compound  space group  case  experimental value  theory  remark  CBM effective mass [m0]
pyrite-type platinum pernitride  -  under uniaxial strain of +1.5% in the [001] direction, other dimensions fixed  -  HSE06 hybrid DFT  doubtful  0.61
wurtzite aluminum arsenide  -  under uniaxial strain of +2% in the [0001] direction  unstrained AlAs (zinc blende, F-43m): electron mass 0.71 m_e (density-of-states)  rVV10  -  0.09
tetragonal AlKSe2  I4/mcm  (001) in-plane biaxial strain of +2.4%  -  HLE17  -  0.30
CsK2F3  P-3m1  -  -  r2SCAN meta-GGA  -  0.47
hexagonal BeRbSb  P6_3/mmc  -  -  r2SCAN+D4  -  0.38
monoclinic C6H6BrN  P2_1/m  -  -  rVV10  doubtful  3.19
monoclinic germanium tetraiodide  C2/c  -  -  rev-vdW-DF2  -  1.35
rhombohedral Al3GaBN5  R3m  lattice fixed to that of InAl3BN5  -  r2SCAN meta-GGA  -  0.42
C5H7Cl2N5  Pnma  -  -  DFT-LDA  -  2.23
rhombohedral CH6BF4N3  R3m  P = 4 GPa  -  rVV10  -  2.17
triclinic Li4H16Sb3PC4O12  P1  -  -  r2SCAN+rVV10  -  0.63
hexagonal TlBa2PCl2  P-6m2  (0001) in-plane biaxial strain of +3%  -  DFT-LDA  -  0.28
wolframite-type scandium tantalate  -  under uniaxial strain of +2.4% in the [010] direction  -  r2SCAN meta-GGA  -  1.84
C12H12N2Te2  P-1  -  -  DFT-LDA  -  1.20
monoclinic Cd4KRbCs2P4  C2/m  -  -  r2SCAN meta-GGA  -  0.08
CsSrBi  P4/nmm  -  -  mBJ  -  0.25